low-cristobalite SiO₂(101) carrying 4.9 single silanol (≡Si–OH) sites per nm², etch step (*O)3Si(CF3) + HF(g) → (*O)3SiF + CHF3(g) (HF replacing CF3), lateral cell size: 1.63 nm²; rev-vdW-DF2//r²SCAN+rVV10 (remark: r2SCAN+rVV10 missed its lab check on barriers); activation barrier (from the adsorbed state) 2.33 eV; transition-state energy (relative to the separated reactants) 1.72 eV; reverse barrier (from the adsorbed products) 3.65 eV
fluorinated monoclinic HfO2(-111), with 18.3 F per nm², ligand transfer F* + Hhfac → hfac* + HF, which hands hfac to a top Hf atom (originally bonded to 5 F and 3 O), 1.31 nm² cell; HSE06-D3(BJ)//r²SCAN+rVV10 (remark: r2SCAN+rVV10 missed its lab check on barriers; the barrier may be largely the molecule's release from another site; the starting site has a lower form; the surface is metastable, as it has a lower form); activation barrier (from the adsorbed state) 1.23 eV; transition-state energy (relative to the separated reactants) 0.44 eV; reverse barrier (from an intermediate) 1.13 eV
H-covered Si(110) surface, apart from the reacting sites, reaction SiH3CH3(g) → SiH3* + CH3* (dissociative adsorption) at two bonded surface atoms (bare Si and bare Si), 1.25 nm² simulation cell; HSE06-D3(BJ)//r²SCAN+rVV10 (remark: r2SCAN+rVV10 missed its lab check on barriers); activation barrier (from the adsorbed state) 1.29 eV; transition-state energy (relative to the separated reactants) 0.67 eV; reverse barrier 3.13 eV; overall barrier (largest rise from any state to a later one) 1.29 eV
(011̄2) face of α-AlF₃ after addition of one AlF₃ formula unit, ligand transfer F* + NbCl5 → Cl* + NbFCl4, which hands Cl to the added Al atom (originally bonded to 5 F), in-plane supercell area: 1.92 nm2; rev-vdW-DF2//r²SCAN+rVV10 (remark: r2SCAN+rVV10 missed its lab check on barriers; a higher saddle may lie on the way; a lower path may exist; the barrier may be largely the molecule's release from another site); activation barrier (from the adsorbed state) 1.41 eV; transition-state energy (relative to the separated reactants) -0.05 eV; reverse barrier (from the adsorbed products) 1.18 eV; overall barrier (largest rise from any state to a later one, desorption included) 1.56 eV
(100) facet of δ-ZnCl₂, ligand transfer Cl* + Al(CH3)3 → CH3* + AlCl(CH3)2, which hands CH3 to a top Zn atom (originally bonded to 4 Cl), in-plane supercell area: 1.82 nm2; ωB97M-V//r²SCAN+rVV10 (remark: r2SCAN+rVV10 missed its lab check on barriers); activation barrier (from the adsorbed state) 0.39 eV; transition-state energy (relative to the separated reactants) -0.14 eV; reverse barrier (from an intermediate) 0.04 eV; overall barrier (largest rise from any state to a later one, desorption included) 0.97 eV
amorphous Si3N4 with 4.3 NH2 and 4.3 NH per nm², reaction N-H* + Si3H8 → N-SiH(SiH3)2* + H2, 1.16 nm² cell; optB88-vdW//r²SCAN+rVV10 (remark: r2SCAN+rVV10 missed its lab check on barriers; a higher saddle may lie on the way; a lower path may exist; its edge-sharing tetrahedra may be unusually reactive; one patch of a glass that a learned potential made; the slab has a lower form); activation barrier (from the adsorbed state) 1.50 eV; transition-state energy (relative to the separated reactants) 0.80 eV
Si₀.₅Ge₀.₅(100) 2×1 with a single Cl bonded to each dimer atom, etch step (*Ge)2GeCl2 + Cl2(g) → (*Ge)GeCl3 + *GeCl (Cl2 breaking the Ge-Ge back bond; once the site has reacted with 1 Cl2), at a site where one Ge atom starts bonded to Cl at 2.14, Cl at 2.25, Ge at 2.43, Ge at 2.53 Å, 1.22 nm² cell; ωB97M-V//r²SCAN+rVV10 with a CCSD(T) cluster correction (remark: r2SCAN+rVV10 missed its lab check on barriers; a lower path may exist; includes the strain of a crowded layer; one random arrangement of the alloy); activation barrier (from the adsorbed state) 0.48 eV; transition-state energy (relative to the separated reactants) 0.30 eV; reverse barrier 2.59 eV; overall barrier (largest rise from any state to a later one) 0.48 eV
pristine W(110), reaction Mo(C6H6)2 → C12H11Mo* + H* (by C-H scission) at a full inhibitor layer of bis(dimethylamino)dimethylsilane (bound by SiMe2(NMe2)2 → SiC4H12N* + C2H6N*; 1.3 per nm²), less one molecule per cell,, 1.48 nm² periodic slab model; r²SCAN+rVV10 (remark: not checked against measurements); activation barrier (from the adsorbed state) 0.36 eV
α-Al₂O₃(0001), hydroxylated, 15.3 bridging OH groups/nm², reaction O-H* + CoCp2 → O-Co(C5H5)* + CpH (first ligand exchange), 1.37 nm² simulation cell; r²SCAN+rVV10 (remark: this method missed its lab check on barriers; a higher saddle may lie on the way; a lower path may exist; a spin crossing wasn't calculated; its electronic state is in doubt; the path was followed in a higher electronic state); activation barrier (from the adsorbed state) 2.43 eV; transition-state energy (relative to the separated reactants) 1.66 eV; reverse barrier (from the adsorbed products) 0.56 eV
pristine Cu(111), reaction PhSH → SPh* + H* (by S-H scission; PhSH = benzenethiol), 0.88 nm² periodic slab model; optB88-vdW//r²SCAN+rVV10 (remark: r2SCAN+rVV10 missed its lab check on barriers); activation barrier (from the adsorbed state) 0.62 eV; transition-state energy (relative to the separated reactants) -0.35 eV
H-covered GaN(0001)-2×2 with N adatoms, reaction GaCl3(g) + H* → GaCl2* + HCl(g) (exchange with a surface group; the molecule's Cl atom bonds to the surface group's H atom, and the rest of the molecule stays on the surface) at a surface N adatom, 1.05 nm² cell; rev-vdW-DF2//r²SCAN+rVV10 (remark: not checked against measurements; the saddle may be that of another motion); activation barrier (from the adsorbed state) 2.96 eV; transition-state energy (relative to the separated reactants) 0.12 eV; reverse barrier (from the adsorbed products) 0.01 eV; overall barrier (largest rise from any state to a later one, desorption included) 3.35 eV
bare C54-TiSi2(001), reaction Hf(OiPr)4 → C12H27HfO4* + H* (by C-H scission; Hf(OiPr)4 = tetraisopropoxohafnium), 1.57 nm² cell; optB88-vdW//r²SCAN+rVV10 (remark: r2SCAN+rVV10 missed its lab check on barriers; includes a rearrangement of the surface; the slab has a lower form); activation barrier (from the adsorbed state) 1.11 eV